HSE06 hybrid DFT gives Na$_5$WSbS$_8$ [I-4] a calculated least direct gap of 2.71 eV. r2SCAN meta-GGA predicts that NbWC2 [P63/mmc] has an energy of formation of -0.23 eV/atom. r²SCANh predicts that BaAg$_2$GeS$_4$ [I-42m] has an energy of formation of -0.97 eV/atom. r²SCAN+rVV10 predicts that Zr$_3$Tl$_2$B$_4$ [P-3m1] has a largest atomic moment of 0.11 μB, a magnetisation of 0.07 T, a size of the spin polarisation at Fermi level of 25 % and a lead of parallel spins over the best other order of 4 meV per magnetic atom. r2SCAN meta-GGA gives Pt2FeGa [P21] a shear modulus of 47 GPa and a Young's modulus of 130 GPa. r2SCAN meta-GGA gives the (11-20) LaCd$_{12}$Zn$_3$NTe$_{15}$ surface [R3m] a surface energy of 0.27 J/m2. r2SCAN meta-GGA predicts that Ba32Y16CuO48F15 [Cm] has a density of 5.47 g/cm³, an energy above competing phases of 15 meV/atom and a cohesive energy of 5.95 eV/atom. r²SCAN+rVV10 predicts that HgCd3Te2Se2 [Pmn21] has a volume of 31.5 Å³/atom. r2SCAN meta-GGA predicts that CsSc$_4$S$_6$ [C2/m] has an energy of formation of -2.14 eV/atom. GGA-PBEsol predicts that ordered NiGe$_{0.25}$Si$_{1.75}$ [P-43m] has a density of 5.24 g/cm³, an energy above competing phases of 25 meV/atom and a states at Fermi level of 0.32 per eV per atom. HSE06 hybrid DFT gives Mg$_5$Zn$_5$Te$_6$Se$_4$ [P-4m2] a calculated band gap of 2.18 eV. r2SCAN meta-GGA predicts that PaIrSn [F-43m] has an energy of formation of -0.76 eV/atom. the study of doping limits (r²SCAN, against HSE06's band edges) gives CuMgBeAlS4 [Pc] a p-type doping limit above the valence-band top of 0.76 eV and a n-type doping limit below the conduction-band bottom of 1.91 eV. r²SCAN+U, scaled to measurement gives CaPbI4 [C2/m] an energy of Mn²⁺'s emission from r2SCAN+U of 1.92 eV. r2SCAN meta-GGA predicts that Ca2Rh2Sn [P4/mbm] has a volume of 21.5 Å³/atom. r²SCAN+rVV10 predicts that GaTi$_2$VO$_8$ [Pc] has an energy of formation of -2.86 eV/atom.